DFT results

GGA-PBEsol run on TaSbSe5 [I4mm] finished: average volume per atom = 44.7 Å^3/atom
GGA-PBEsol run on Al2NP [P3m1], +2.4% biaxial strain in the (0001) plane (remark: without LO-TO splitting) finished: ω_max(Γ) = 643 cm-1
r²SCAN run on monoclinic ordered CuInS₁.₅Se₀.₅ [C2] finished: calculated VBM–CBM gap = 0.29 eV [expt.: CuInS1.5Se0.5 (alloy, I-42d): band gap 1.3 eV (film, spray pyrolysis)]
GGA-PBEsol run on monoclinic Na₂Co₃P₂Cl₂ [C2/c] finished: ΔEf = -0.42 eV/atom
GLLB-SC run on orthorhombic HfGeTi₂O₈ [Pmm2], +2.25% shear deformation between [010] and [001] (remark: doubtful) finished: reciprocal of the direction-averaged inverse hole effective mass = 2.728 mₑ
PET-OMat-S (machine-learned potential) run on tetragonal YNi₂P₂ [I4/mmm] finished: lowest zone-center optical phonon frequency (negative if imaginary) = 131.3 cm-1
GGA-PBE run on monoclinic MgZn₂O₃ [Cm], uniaxially strained by +2.4% along [100], zero transverse strain (remark: doubtful: the differences between the cells may be largely numerical noise or rounding) finished: reciprocal of the direction-averaged inverse hole effective mass = 0.742 mₑ
HSE run on cubic Na₂O [Pn3̄m], constrained to the Ag₂O lattice finished: calculated Eg^dir = 2.050 eV